Simulation summary

Crystal; Symmetry; System; Method; Remark; Result
reaction AlCpCl2* → AlCl2* + (Cp)* on Al/Sc-terminated Al3Sc(111); -; -; RPBE//rev-vdW-DF2; this method puts whole depositions too far uphill; reaction energy (each species adsorbed separately) -0.74 eV
wurtzite AlN doped with 16.7% Y on the cation sites; -; (0001) epitaxial film, -3% biaxial strain, alloy modeled by one Al40Y8N48 SQS, polarization reversal of 48 formula units along the lowest path found without constraints; GGA-PBEsol; not checked against measurements; switching barrier 63.7 meV per formula unit
gaseous 1,3-C4H6; -; name: 1,3-butadiene; binary-encounter-Bethe (BEB) theory on Hartree-Fock orbitals with an ωB97M-V threshold; -; peak total electron-impact ionization cross section 9.45 Å²
elemental tantalum (Ta); No. 229; sheared along [11-1] on (112), cell otherwise free to relax; RPBE; "the same calculation in r2SCAN missed its lab check; the structure may change to another form before the highest stress; the functionals may not fail in the same way"; ideal shear strength (first peak of the true stress) 13.3 GPa
unsupported (100) nanosheet comprising 6 cationic layers of orthorhombic Pca21-HfO2; -; biaxially strained by -1.5%, bare surfaces, polar axis [001]; one-shot HSE06 on r²SCAN+rVV10 orbitals and geometries; "not checked against measurements; the k-mesh can miss a band edge"; "ionisation energy (mean of both faces) 8.60 eV; electron affinity (mean of both faces) 2.98 eV; computed band gap (counting any surface states) 5.62 eV"
Si(111), with one H on each top Si atom, after replacing 5.2 H per nm² by F; -; removal of one surface atom as SiF(g), 1.15 nm² cell; HSE06//r²SCAN+rVV10; "not checked against measurements; an upper bound"; removal energy (at the easiest site found, with any ligands taken from the surface) 6.14 eV
gaseous MoCl(PMe3); -; name: chloro(trimethylphosphine)molybdenum; ωB97M-V without VV10//ωB97X-D3(BJ); -; dipole moment 8.34 D
gas-phase reaction Te(iBu)2 → TeH(iBu) + Me2C=CH2; -; -; ωB97M-V//PBE0-D3(BJ); not checked against measurements; "reaction enthalpy at 298 K 78.3 kJ/mol; Gibbs energy of reaction at 298 K and 1 bar 23 kJ/mol; Gibbs energy of reaction at 500 K and 1 bar -17 kJ/mol; Gibbs energy of reaction at 700 K and 1 bar -57 kJ/mol"
gaseous BF3(OMe2); -; name: (dimethyl ether)trifluoroboron; r²SCAN-D4//ωB97X-D3(BJ); not checked against measurements; "vertical ionization energy 11.57 eV; adiabatic ionization energy (the cation is in loosely held pieces) 9.91 eV; adiabatic electron affinity (the anion is in loosely held pieces) 1.11 eV; anion vertical detachment energy (the anion is in loosely held pieces) 4.71 eV"
amorphous Ta2O5 with 4.7 OH per nm²; -; (2,4-dimethylpentadienyl)(ethylcyclopentadienyl)ruthenium adsorbed, 1.27 nm² cell; transition-state theory on rev-vdW-DF2//r²SCAN+rVV10; "not checked against measurements; one patch of a glass that a learned potential made; the slab has a lower form"; "Arrhenius activation energy of molecular desorption (250 °C) 1.10 eV; log10 of the rate constant of molecular desorption in s⁻¹ (150 °C) 5.6; log10 of the rate constant of molecular desorption in s⁻¹ (250 °C) 8.2; log10 of the rate constant of molecular desorption in s⁻¹ (350 °C) 9.8; log10 of the rate constant of molecular desorption in s⁻¹ (450 °C) 11.0"
Rb–Ru pair (neutral atoms, isolated); -; lowest state found, impact parameter b = 0, vs. Ecm; scalar-relativistic Hartree-Fock; not checked against measurements; "distance of closest approach (at 1000 eV) 0.655 Å; distance of closest approach (at 3000 eV) 0.4672 Å"
AsH2⁺ + SiH3 dissociation channel of isolated AsH2(SiH3)⁺; -; -; ωB97M-V//ωB97X-D3(BJ); not checked against measurements; dissociation energy at 0 K 3.20 eV
CH3 adsorbed on the Mo(110) surface; -; -; RPBE//rev-vdW-DF2; the same calculation in rev-vdW-DF2 missed its lab check on binding energies; "harmonic free energy of adsorption at 10 Pa (200 °C) -0.81 eV; harmonic free energy of adsorption at 10 Pa (300 °C) -0.56 eV; harmonic free energy of adsorption at 10 Pa (400 °C) -0.31 eV"
reaction Ru(Me-amd)2(CO)2(g) + 6 Al(CH3CH(CH2)CH3)3(g) → RuAl6(s) + 6 CH3CH(CH3)CH3(g) + 25/2 CH3C(CH2)CH3(g) + 2 CH3CHNCH3(g) + 2 CO(g) + 2 NH3(g); -; Me-amd: N,N'-dimethylacetamidinate; CCSD(T) with measured sublimation enthalpies and rev-vdW-DF2's formation energy of the solid; -; reaction enthalpy at 298 K 1.73 eV
N_O in amorphous In-Ga-Zn-O (In:Ga:Zn = 2:1:2); -; averaged over sites, EF = CBM, ½N2 and ½O2 references; HISS; "a learned potential made the glass; not checked against measurements, and a related check on crystals missed"; "formation energy (charge +1) 5.92 eV; formation energy (charge -1) 3.77 eV"
amorphous Si3N4 with 4.3 NH2 and 4.3 NH per nm²; -; "reaction N-[C3H7Cl2Si]* + Hf(NMe2)4 → N-Hf(NMe2)3* + [C3H7Cl2Si]NMe2 (Hf(NMe2)4 = tetrakis(dimethylamido)hafnium) at a full inhibitor layer of trichloro(propyl)silane (bound by Si(nPr)Cl3 + H* → SiC3H7Cl2* + HCl; 2.6 per nm²), less one molecule per cell,, 1.16 nm² cell"; rev-vdW-DF2//r²SCAN+rVV10; "not checked against measurements; its edge-sharing tetrahedra may be unusually reactive; one patch of a glass that a learned potential made; the separated products may be too high; the slab has a lower form"; reaction energy (from the separated reactants to the separated products) 0.08 eV